Calculated properties

Q: What does BEEF-vdW give for a neutral Ta-on-Nb antisite in Ta8Nb2C5 (space group P-1) (30-atom cell)?
A: The density of electronic states g(E) within roughly 0.4 eV on either side of the Fermi level is 0.302 states/eV per atom.

Q: What does DFT (PBEsol) give for L21 AlCu2Sc?
A: The density of electronic states g(E) within roughly 0.4 eV on either side of the Fermi level is 0.395 states/eV per atom.

Task: estimate the HSEsol result for the orthorhombic ordered Ga0.6Al0.4P (0 1 0) surface (space group Imm2) (9.6 Å thick).
Answer: calculated E_g 1.62 eV

Q: What does vdW-DF3-opt2 give for the monoclinic Al2CuTi3 (0 0 1) surface (space group P2/m) (13.7 Å thick) (remark: doubtful: it includes the strain energy of another functional's geometry)?
A: The surface energy γ is 1.97 J/m2.

Q: What does N12 give for the rhombohedral ordered Ga0.5Al0.5Bi (11-20) surface (space group R3m) (11.2 Å thick)?
A: The E_vac − E_CBM is 3.74 eV.

Q: What does r2SCAN meta-GGA give for a thin film exposing the (10-10) face of Zn3NiZr2 (about 9 Å thick, orientation given in the ordered crystal's axes, with silver in place of the outermost zinc)?
A: The density of electronic states g(E) within roughly 0.2 eV on either side of the Fermi level is 0.623 states/eV per atom, the degree of spin polarisation around E_F is 1.54 % and the largest single-site spin moment (m_max) is 0.808 μB.

Q: What does WC give for the tetragonal CrLi2NaO4 (1 0 0) surface (space group I-42m) (12.5 Å thick)?
A: The calculated E_g is 0.00 eV.

Task: estimate the SG4 result for a neutral tin-site vacancy (site 2 of 3) in tetragonal Sn4Ir3RhCa2 (space group P-4m2) (30-atom supercell, referenced to the pure elements) (remark: doubtful: it includes the strain energy of another functional's geometry).
Answer: energy of formation 3.03 eV

Q: What does DFT (PBEsol) give for Na substituting for Si in Zr2Si (space group I4/mcm) (12.5% Na)?
A: The density of electronic states g(E) within roughly 0.4 eV on either side of the Fermi level is 0.678 states/eV per atom.

Task: estimate the SevenNet-0+D3(BJ) (machine-learned potential) result for Na2GaF5 (space group C2/m).
Answer: volume 13.3 A^3/atom

Task: estimate the HSE06 hybrid DFT result for an arsenic substitutional on zinc (site 1 of 8) in trigonal ZnS (space group P3m1) (substitution level 1/24) (remark: doubtful: it includes the strain energy of another functional's geometry).
Answer: substitution energy E_sub 4.47 eV

Task: estimate the HSEsol result for a 2D sheet of alpha-As (3-layer slab).
Answer: calculated E_g 0.00 eV
Measurements on bulk As (grey amorphous) find a band gap of 1.2 eV (300 K).

Q: What does r2SCAN+D3(BJ) give for the tetragonal Pt7ZrGe2 (1 0 0) surface (space group I4/mmm) (8.0 Å thick)?
A: The surface energy γ is 2.26 J/m2.

Task: estimate the DFT (PBEsol) result for the tetragonal ordered Nb2W2.5Mo0.5 (1 0 1) surface (space group P4/mmm) (12.5 Å thick).
Answer: E_vac − E_F 3.76 eV

Q: What does HSE06 hybrid DFT give for the rhombohedral Sn2Pb3Se5 (11-20) surface (space group R-3m) (8.5 Å thick)?
A: The calculated E_g is 1.37 eV.

Q: What does r2SCAN meta-GGA give for a neutral manganese-site vacancy in hexagonal Ni3MnMg2 (space group P63/mmc) (simulation box of 36 atoms)?
A: The density of electronic states g(E) within roughly 0.4 eV on either side of the Fermi level is 0.655 states/eV per atom, the degree of spin polarisation around E_F is -11.42 %, the M_tot per cell is 20.58 μB and the largest single-site spin moment (m_max) is 3.561 μB.

Q: What does BEEF-vdW give for a neutral silver-site vacancy in monoclinic BiAgAuSe3 (space group P21/m) (24-atom supercell, referenced to the pure elements) (remark: doubtful: it includes the strain energy of another functional's geometry)?
A: The energy of formation is 0.03 eV.

Q: What does DFT (PBEsol) give for neutral interstitial hydrogen in tetragonal Al3Au4 (space group I4/mmm) (simulation box of 35 atoms)?
A: The density of electronic states g(E) within roughly 0.4 eV on either side of the Fermi level is 0.188 states/eV per atom.

Task: estimate the DFT-LDA result for tetragonal Al2MoNb (space group P4mm).
Answer: density of electronic states g(E) within roughly 0.4 eV on either side of the Fermi level 0.693 states/eV per atom and energy of mixing ΔE_mix (reference states: MoAl and NbAl, both in space group P4/nmm) 6.527 meV/atom

Q: What does SOGGA11 give for Zr5S4 (space group I4/m)?
A: The density of electronic states g(E) within roughly 0.4 eV on either side of the Fermi level is 0.673 states/eV per atom.

Task: estimate the r2SCAN+D3(BJ) result for an antimony substitutional on tantalum (13-fold site) in tetragonal Ta2Se (space group P4/nmm) (doped with 12.5% antimony).
Answer: lattice parameter a 3.430 Å, unit-cell edge length c 9.759 Å, avg. dopant–NN distance (13 neighbors) 3.023 Å and volume change per atom 2.153 %

Q: What does LDA+U give for Cu2As2ClF9 (space group P1) (middle pair) (remark: not the ground state)?
A: The M_tot per cell is 4 μB and the largest single-site spin moment (m_max) is 0.768 μB.

Q: What does HSE06 hybrid DFT give for cubic Zn2PdTi (space group F-43m)?
A: The density of electronic states g(E) within roughly 0.2 eV on either side of the Fermi level is 0.361 states/eV per atom and the average Fermi velocity is 4.072 10⁵ m/s.

Q: What does vdW-DF2 give for a 2D sheet of tetragonal YbOBr (space group P4/nmm) (1L) (remark: 4f levels left out)?
A: The E_vac − E_CBM is 3.45 eV.